| crystal | space group | system | method | remark | surface energy γ [J m⁻²] |
|---|---|---|---|---|---|
| RhNb | P4/mmm | (101) surface, 4.6 Å film | r2SCAN+D3(BJ) | doubtful: the cells may differ in a second way, such as a distortion that only some of them made, so their differences needn't come from the stated change | 2.6 |
| NiAu2 | I4/mmm | (110) surface, 8.0 Å film | EAM (force field) | - | 1.2 |
| Ni<sub>2</sub>Co<sub>3</sub> | R-3m | (10-11) surface, 6.3 Å film | MEAM (force field) | - | 2.0 |
| GaZnAg<sub>2</sub>Sc<sub>4</sub> | R-3m | (11-20) surface, 9.5 Å film | r2SCAN+SOC | doubtful: it includes the strain energy of another functional's geometry | 1.3 |
| Cd<sub>2</sub>Au<sub>4</sub>Ca | I4/mmm | (100) surface, 10.6 Å film | r2SCAN+SOC | doubtful: it includes the strain energy of another functional's geometry | 1.1 |
| ordered W<sub>0.6</sub>Mo<sub>0.4</sub> | Fmmm | (010) surface, 6.7 Å film | optB88-vdW | doubtful: it includes the strain energy of another functional's geometry | 3.3 |
| InAg<sub>2</sub>Sr<sub>2</sub> | C2/c | (100) surface, 10.3 Å film | r2SCAN+rVV10 | doubtful: it includes the strain energy of another functional's geometry | 0.7 |
| YSc2Pd3 | P4/mmm | (110) surface, 4.7 Å film | DFT-HSE06 | doubtful: it includes the strain energy of another functional's geometry | 1.1 |
| In4GaP2As3 | C2 | (100) surface, 9.3 Å film | DFT-PBEsol | - | 0.8 |
| Cd5Se3Te2 | I-4m2 | (100) surface, 8.8 Å film | DFT-r2SCAN | - | 0.3 |
| Ga<sub>4</sub>InNAs<sub>4</sub> | R3m | (11-20) surface, 7.8 Å film | DFT (LDA) | doubtful: it includes the strain energy of another functional's geometry | 0.7 |
| PdRbF<sub>6</sub> | R-3m | (11-20) surface, 3.9 Å film | vdW-DF3-opt1 | doubtful: it includes the strain energy of another functional's geometry | 0.2 |